Calculated properties

gaseous Bi(Me)3 (from the crystal with space group P-1, 2 formula units per primitive cell) was studied in rev-vdW-DF2, where its molecular dipole moment equals 0.37 D, its lowest ω_harm equals 77 cm⁻¹ and its ⟨Bi–C⟩ equals 2.282 Å.
Within ωB97M-V without VV10//ωB97X-D3(BJ), gaseous Si(iPr)Cl3 (name: trichloro(isopropyl)silane) is found to have a molecular dipole moment of 2.15 D.
Within ωB97X-D3(BJ), gaseous PtH(SiHCl2)Cl2(CO)2 is found to have a molecular dipole moment of 4.93 D.
Within ωB97M-V without VV10//ωB97X-D3(BJ), gaseous CH2I2 (name: diiodomethane) is found to have a molecular dipole moment of 1.15 D.
the isolated neutral Si–Pd diatomic system (for the lowest state found, signed by the polarity of the palladium end) was studied in scalar-relativistic r2SCAN, where its electric dipole moment μ(r = 1.1 Å) equals -0.88 D, its electric dipole moment μ(r = 1.2 Å) equals -0.57 D, its electric dipole moment μ(r = 1.3 Å) equals -0.22 D, its electric dipole moment μ(r = 1.4 Å) equals -1.03 D, its electric dipole moment μ(r = 1.5 Å) equals -0.69 D and its electric dipole moment μ(r = 1.6 Å) equals -0.41 D.
gaseous Nb(NtBu)(OH)3 (name: (tert-butylimido)trihydroxoniobium) was studied in ωB97M-V without VV10//ωB97X-D3(BJ), where its molecular dipole moment equals 3.28 D.
Within PBE0-D3(BJ), gaseous WO2Cl2 is found to have a dipole moment μ of 1.99 D, an ε_HOMO of -9.70 eV, a theoretical H-L gap of 6.40 eV, an E_ZPE of 24.3 kJ/mol, a standard molar entropy S°_m(298 K) of 344 J/(mol K) and a wavenumber of the strongest IR-active mode in the harmonic approximation of 1026 cm⁻¹.
gaseous GaMe3(SMe2) (name: (dimethyl sulfide)trimethylgallium) was studied in ωB97M-V without VV10//ωB97X-D3(BJ), where its molecular dipole moment equals 3.77 D.
the isolated neutral Pd–I diatomic system (for the lowest state found, signed by the polarity of the iodine end) was studied in scalar-relativistic r2SCAN, where its electric dipole moment μ(r = 0.8 Å) equals 1.54 D, its electric dipole moment μ(r = 0.9 Å) equals -4.48 D, its electric dipole moment μ(r = 1 Å) equals 1.60 D, its electric dipole moment μ(r = 1.1 Å) equals 0.88 D, its electric dipole moment μ(r = 1.2 Å) equals -0.05 D and its electric dipole moment μ(r = 1.3 Å) equals -0.86 D.
Within ωB97M-V without VV10//ωB97X-D3(BJ), gaseous GeO2 (name: germanium dioxide) is found to have a molecular dipole moment of 0.01 D.
Within ωB97M-V without VV10//ωB97X-D3(BJ), gaseous Ru(Me-amd)2(CO)2 (name: dicarbonylbis(N,N'-dimethylacetamidinato)ruthenium) is found to have a molecular dipole moment of 4.23 D.
gaseous FeI (name: iron monoiodide) was studied in ωB97M-V without VV10//ωB97X-D3(BJ) (remark: a ground state's spin is unsure), where its molecular dipole moment equals 2.24 D.
the isolated neutral Mg–Cl diatomic system (for the lowest state found, signed by the polarity of the chlorine end) was studied in scalar-relativistic r2SCAN, where its electric dipole moment μ(r = 0.125 Å) equals 3.02 D, its electric dipole moment μ(r = 0.15 Å) equals 3.08 D, its electric dipole moment μ(r = 0.2 Å) equals 3.30 D, its electric dipole moment μ(r = 0.25 Å) equals 3.58 D, its electric dipole moment μ(r = 0.3 Å) equals -0.60 D and its electric dipole moment μ(r = 0.35 Å) equals 1.33 D.
gaseous MoO2Cl was studied in ωB97X-D3(BJ), where its molecular dipole moment equals 2.02 D.
an isolated pair of neutral Cr and Te atoms (lowest electronic state found, positive if the Te end is positive) was studied in scalar-relativistic r2SCAN, where its electric dipole moment μ(r = 2.2 Å) equals -4.20 D.
gaseous HfI4 (name: hafnium tetraiodide) was studied in ωB97M-V without VV10//ωB97X-D3(BJ), where its molecular dipole moment equals 0.00 D.